First-principles data

Mn3 Ni12 Sb1 (No. 123) / r2SCAN / max. atomic moment 3.57 μ_B / net magnetization 1.10 T / magnitude of the spin polarisation of the Fermi-level density of states 25 % / FM stabilisation energy against the most favourable competing order 5 meV per magnetic atom